Simulation summary

At the TASK level, an N dangling bond (backed by two Si) with Se in place of the N near the interface of SiO2 on Si3N4 (6.0 Å into the amorphous Si3N4 from interface 2) (remark: one site in one model; one charge is only metastable; the glass itself may hold the carrier; the same calculation in HSE06 missed its lab check) shows a trap energy E<sub>T</sub> − E<sub>V</sub> for the +2/+1 transition, with respect to the a-Si<sub>3</sub>N<sub>4</sub> valence band of -0.31 eV.